compound & case & method & remark & result \\
\hline
SiH2CH3(ads) → SiHCH3(ads) + H(ads) on Si-terminated NbSi2(10-12) & - & harmonic transition-state theory on rev-vdW-DF2 & this method missed its lab check on barriers; further bonds break past the saddle & log10 kf(200 °C) in s⁻¹ 13.0; log10 kf(300 °C) in s⁻¹ 13.0; log10 kf(400 °C) in s⁻¹ 13.0; log10(k_rev/s⁻¹) at 300 °C, per site at unit coverages 9.6 \\
the reaction CCHCHCHCHC* → CCHCHCCHC* + H* on Ru(10-11) & - & harmonic transition-state theory on r2SCAN+rVV10//rev-vdW-DF2 & the same calculation in rev-vdW-DF2 missed its lab check on barriers & log10 kf(200 °C) in s⁻¹ 11.4; log10 kf(300 °C) in s⁻¹ 11.7; log10 kf(400 °C) in s⁻¹ 12.0; log10(k_rev/s⁻¹) at 300 °C, per site at unit coverages 6.2 \\
scission of surface-bound CH2CC into surface-bound CH2C and a carbon adatom on the Al termination of Al3Ti(110) & - & harmonic transition-state theory on RPBE//rev-vdW-DF2 & the saddle has no imaginary mode on a rigid slab & log10 kf(200 °C) in s⁻¹ 0.5; log10 kf(300 °C) in s⁻¹ 2.7; log10 kf(400 °C) in s⁻¹ 4.1; log10(k_rev/s⁻¹) at 300 °C, per site at unit coverages 8.5 \\
transfer of an hfac ligand from adsorbed Zn(C2H5)(hfac) to the Cu(111) surface to leave adsorbed Zn(C2H5) & hfac: hexafluoroacetylacetonate & harmonic transition-state theory on RPBE//rev-vdW-DF2 & the reactant is unbound in this method, so this means little & log10 kf(200 °C) in s⁻¹ 10.4; log10 kf(300 °C) in s⁻¹ 10.8; log10 kf(400 °C) in s⁻¹ 11.1 \\
the reaction Ir(EtCp)(chd)* → Ir(cyclo[CH2CHCHCHCHCH])(EtCp)* + H* on Ir(111) precovered with 7.4 O per nm² & 1.61 nm² cell, chd: 1,3-cyclohexadiene & harmonic transition-state theory on RPBE//rev-vdW-DF2 & includes a transfer of charge that depends on the cell, and is probably overstated; an adsorbed state may be short-lived; may be too fast, as any rise to the separated fragments isn't counted; the reactant is unbound in this method, so this means little & log10 kf(200 °C) in s⁻¹ 6.2; log10 kf(300 °C) in s⁻¹ 7.3; log10 kf(400 °C) in s⁻¹ 8.0 \\
the reaction SiHOC(CH3)(CHC(CH3)(O))* → acac* + SiH* on Ni(111) & acac: acetylacetonate & harmonic transition-state theory on RPBE//rev-vdW-DF2 & - & log10 kf(200 °C) in s⁻¹ 5.5; log10 kf(300 °C) in s⁻¹ 6.9; log10 kf(400 °C) in s⁻¹ 7.8; log10(k_rev/s⁻¹) at 300 °C, per site at unit coverages 10.1 \\
C2H2* → 2 CH* on CHC-precovered Rh(111) (3.0 CHC/nm²) & lateral cell area: 1.01 nm² & harmonic transition-state theory on RPBE//rev-vdW-DF2 & - & log10 kf(200 °C) in s⁻¹ 3.6; log10 kf(300 °C) in s⁻¹ 5.2; log10 kf(400 °C) in s⁻¹ 6.4; log10(k_rev/s⁻¹) at 300 °C, per site at unit coverages -0.3 \\
loss of one H atom from adsorbed CHCNH2 to the Ni/Si-terminated NiSi(111) surface, leaving CCNH2* and H* & - & harmonic transition-state theory on rev-vdW-DF2 & this method missed its lab check on barriers & log10 kf(200 °C) in s⁻¹ -4.5; log10 kf(300 °C) in s⁻¹ -1.4; log10 kf(400 °C) in s⁻¹ 0.8; log10(k_rev/s⁻¹) at 300 °C, per site at unit coverages 0.8; log10 of the reaction probability per incident gas molecule at 300 °C 0.0 \\
elementary step HCO* → CO* + H* on the Ru/Si-terminated (110) surface of RuSi in the CsCl structure type & - & harmonic transition-state theory on r2SCAN+rVV10//rev-vdW-DF2 & the same calculation in rev-vdW-DF2 missed its lab check on barriers; the saddle is mainly another motion than the bond's breaking & log10 kf(200 °C) in s⁻¹ 9.8; log10 kf(300 °C) in s⁻¹ 10.5; log10 kf(400 °C) in s⁻¹ 11.0; log10(k_rev/s⁻¹) at 300 °C, per site at unit coverages -0.4 \\
Ti(NH2)Cl3* dissociation into TiCl3* and NH2* on the N/Ti-terminated TiN(100) surface & - & harmonic transition-state theory on r2SCAN+rVV10//rev-vdW-DF2 & the same calculation in rev-vdW-DF2 missed its lab check on barriers & log10 kf(200 °C) in s⁻¹ -6.0; log10 kf(300 °C) in s⁻¹ -2.5; log10 kf(400 °C) in s⁻¹ 0.0; log10(k_rev/s⁻¹) at 300 °C, per site at unit coverages 10.0 \\
dissociation of adsorbed COOH into adsorbed CO2 and H on Mo(321) & - & harmonic transition-state theory on optB88-vdW//rev-vdW-DF2 & the same calculation in rev-vdW-DF2 missed its lab check on barriers & log10 kf(200 °C) in s⁻¹ 7.7; log10 kf(300 °C) in s⁻¹ 8.6; log10 kf(400 °C) in s⁻¹ 9.2; log10(k_rev/s⁻¹) at 300 °C, per site at unit coverages -3.1 \\
SiCl3CH3(ads) → SiCl2CH3(ads) + Cl(ads) on Si-terminated Mo3Si(110) & - & harmonic transition-state theory on optB88-vdW//rev-vdW-DF2 & the same calculation in rev-vdW-DF2 missed its lab check on barriers & log10 kf(200 °C) in s⁻¹ 7.6; log10 kf(300 °C) in s⁻¹ 8.3; log10 kf(400 °C) in s⁻¹ 8.8; log10(k_rev/s⁻¹) at 300 °C, per site at unit coverages 1.4; log10 of the reaction probability per incident gas molecule at 300 °C -3.1 \\
reaction MoO(OH)* + H* → MoO* + H2O* on Si-terminated Mo5Si3(110) & - & harmonic transition-state theory on optB88-vdW//rev-vdW-DF2 & the same calculation in rev-vdW-DF2 missed its lab check on barriers; the saddle is only one stage's, and another may be higher; a lower path, on which other bonds change too, may exist; DFT didn't follow the whole path & lg(kf/s⁻¹) at 200 °C, site-normalised, unit coverages -7.3; lg(kf/s⁻¹) at 300 °C, site-normalised, unit coverages -3.8; lg(kf/s⁻¹) at 400 °C, site-normalised, unit coverages -1.4; log10(k_rev/s⁻¹) at 300 °C, per site at unit coverages 7.9 \\
elementary step Ru(CO)3* + * → Ru(CO)2* + CO* on Al-terminated RuAl(100) & - & harmonic transition-state theory on optB88-vdW//rev-vdW-DF2 & the same calculation in rev-vdW-DF2 missed its lab check on barriers & log10 kf(200 °C) in s⁻¹ -3.4; log10 kf(300 °C) in s⁻¹ -0.7; log10 kf(400 °C) in s⁻¹ 1.2; log10(k_rev/s⁻¹) at 300 °C, per site at unit coverages 5.9 \\
Si3H8* + I* → SiH3SiH2SiH2* + HI* on Si-terminated tetragonal MoSi2(112) & - & harmonic transition-state theory on RPBE//rev-vdW-DF2 & - & lg(kf/s⁻¹) at 200 °C, site-normalised, unit coverages -0.6; lg(kf/s⁻¹) at 300 °C, site-normalised, unit coverages 1.6; lg(kf/s⁻¹) at 400 °C, site-normalised, unit coverages 3.2; log10(k_rev/s⁻¹) at 300 °C, per site at unit coverages 7.4 \\
scission of surface-bound H2 to 2 surface-bound H atoms on the Al/Co termination of CoAl(110) & - & harmonic transition-state theory on rev-vdW-DF2 & this method missed its lab check on barriers; it probably has a faster way to split; the saddle is mainly another motion than the bond's breaking & log10 kf(200 °C) in s⁻¹ 10.4; log10 kf(300 °C) in s⁻¹ 10.6; log10 kf(400 °C) in s⁻¹ 10.6; log10(k_rev/s⁻¹) at 300 °C, per site at unit coverages 0.8; log10 of the reaction probability per incident gas molecule at 300 °C -1.0 \\
decomposition of adsorbed CH3CHCH to adsorbed CH3CCH and adsorbed H on the nitrogen-terminated (10-11) face of ε-TaN & - & harmonic transition-state theory on RPBE//rev-vdW-DF2 & - & log10 kf(200 °C) in s⁻¹ 11.3; log10 kf(300 °C) in s⁻¹ 11.7; log10 kf(400 °C) in s⁻¹ 12.1; log10(k_rev/s⁻¹) at 300 °C, per site at unit coverages 3.6 \\
the reaction SiBr2CH3* → SiBrCH3* + Br* on W(110) & - & harmonic transition-state theory on rev-vdW-DF2 & this method missed its lab check on barriers; further bonds break past the saddle & log10 kf(200 °C) in s⁻¹ -5.4; log10 kf(300 °C) in s⁻¹ -2.1; log10 kf(400 °C) in s⁻¹ 0.3 \\
CHCO* dissociation into CH* and CO* on Pt(111) & - & harmonic transition-state theory on RPBE//rev-vdW-DF2 & - & log10 kf(200 °C) in s⁻¹ 5.9; log10 kf(300 °C) in s⁻¹ 7.3; log10 kf(400 °C) in s⁻¹ 8.2; log10(k_rev/s⁻¹) at 300 °C, per site at unit coverages -1.6 \\
cleavage of adsorbed CH3OH into adsorbed CH3O and one H adatom on the Si-terminated (021) face of TiSi2 in the C49 structure (lattice constants ordered a < c < b) & - & harmonic transition-state theory on RPBE//rev-vdW-DF2 & - & log10 kf(200 °C) in s⁻¹ 6.3; log10 kf(300 °C) in s⁻¹ 7.3; log10 kf(400 °C) in s⁻¹ 8.0; log10(k_rev/s⁻¹) at 300 °C, per site at unit coverages -2.8; log10 of the reaction probability per incident gas molecule at 300 °C -8.5 \\
reaction Si2H6* → 2 SiH3* on Si-terminated NiSi2(111) precovered with 3.3 acac per nm² & 1.54 nm² cell, acac: acetylacetonate & harmonic transition-state theory on r2SCAN+rVV10//rev-vdW-DF2 & the same calculation in rev-vdW-DF2 missed its lab check on clean surfaces' barriers & log10 kf(200 °C) in s⁻¹ -4.0; log10 kf(300 °C) in s⁻¹ -1.5; log10 kf(400 °C) in s⁻¹ 0.2; log10(k_rev/s⁻¹) at 300 °C, per site at unit coverages -6.6; log10(reaction probability per collision from the gas) at 300 °C, site blocking by the layer ignored -14.1 \\
reaction Cu(dmap)2* → Cu(CH3N(CH3)CH2CH(CH2)O)(dmap)* + H* on Al-terminated θ-CuAl2(001) precovered with 21.9 Cu per nm² & 1.83 nm² cell, dmap: 1-dimethylamino-2-propoxide & harmonic transition-state theory on optB88-vdW//rev-vdW-DF2 & the same calculation in rev-vdW-DF2 missed its lab check on clean surfaces' barriers; the surface itself rearranges; a bond is so stretched that an adsorbate may be little more than its pieces; the layer has a lower arrangement that the search missed; the barrier may be far too high, as the path may not begin at the reactant's lowest pose; the layer rearranges into a lower form than its reference; the layer is metastable; may be too fast, as any rise to the separated fragments isn't counted & log10 kf(200 °C) in s⁻¹ -6.7; log10 kf(300 °C) in s⁻¹ -3.3; log10 kf(400 °C) in s⁻¹ -0.9 \\
reaction Al(N(CH3)2)2(CH3)* → Al(N(CH3)2)2* + CH3* on Al-terminated Al3Ta(110) & - & harmonic transition-state theory on RPBE//rev-vdW-DF2 & - & log10 kf(200 °C) in s⁻¹ 2.9; log10 kf(300 °C) in s⁻¹ 4.8; log10 kf(400 °C) in s⁻¹ 6.1; log10(k_rev/s⁻¹) at 300 °C, per site at unit coverages 6.2; log10 of the reaction probability per incident gas molecule at 300 °C -4.9 \\
the reaction HF* → F* + H* on Si-terminated CoSi2(111) & - & harmonic transition-state theory on optB88-vdW//rev-vdW-DF2 & the same calculation in rev-vdW-DF2 missed its lab check on barriers & log10 kf(200 °C) in s⁻¹ 9.2; log10 kf(300 °C) in s⁻¹ 9.6; log10 kf(400 °C) in s⁻¹ 9.9; log10(k_rev/s⁻¹) at 300 °C, per site at unit coverages -0.1; log10 of the reaction probability per incident gas molecule at 300 °C -2.3 \\